[r²SCAN] Eu2AuGe3 (europium gold germanide) [Fmmm], (1 1 1)-oriented surface, terminated by AuGe over 2 Eu: change in distance of the outermost Ge atoms from the slab midplane on relaxation = -0.08 angstrom, change in distance of the outermost Au atoms from the slab midplane on relaxation = -0.37 angstrom
[r²SCAN] HfNiGe (hafnium nickel germanide) [Pnma], (1 0 0)-oriented surface, terminated by Hf over Ni: change in distance of the outermost Hf atoms from the slab midplane on relaxation = -0.30 angstrom
[r²SCAN] Ir3Si5 [P21/c], (011) surface, ending in Si over half a plane of Si, half a plane of Ir4Si2, Ir, half a plane of Si, Si, Si and IrSi: change in distance of the outermost Si atoms from the slab midplane on relaxation = -0.35 angstrom
[r²SCAN] (10-10)-oriented omega-phase Ti surface, terminated by half a plane of Ti over Ti: change in distance of the outermost Ti atoms from the slab midplane on relaxation = -0.33 angstrom